DFT results

| crystal | symmetry | functional | compression modulus [GPa] |
|---|---|---|---|
| Ag1 Rh2 Zr2 | P4/mbm, no. 127 | PBEsol | 159 |
| Ga4 P1 Sb3 | P-43m, no. 215 | PET-OMat-S (machine-learned potential) | 50 |
| Ag1 Ba4 Mg3 | P4/mmm, no. 123 | PBEsol | 20 |
| Hg2 S1 Se2 Zn1 | Cmc21, no. 36 | N12 | 54 |
| Ni2 Pd1 Pt1 | R-3m, no. 166 | r²SCAN | 202 |
| Y6AlSb2 | P-62m | PET-OMAD-S (machine-learned potential) | 56 |
| As2 Pt1 Rb4 | R-3m, no. 166 | PET-OMat-S (machine-learned potential) | 14 |
| Cs3 Ga1 O6 Tl2 | C2/m, no. 12 | SevenNet-0 (machine-learned potential) | 71 |
| Ga1 N1 S1 Zn1 | Pmc21, no. 26 | SevenNet-l3i5 (machine-learned potential) | 101 |
| NiAgCu2 | R3m | MACE-MPA-0 (machine-learned potential) | 125 |
| CaTlSbCl6 | P312 | SevenNet-l3i5 (machine-learned potential) | 12 |
| Al4 Ca1 Po8 Sr1 | P422, no. 89 | PET-MAD-S 1.6 (machine-learned potential) | 25 |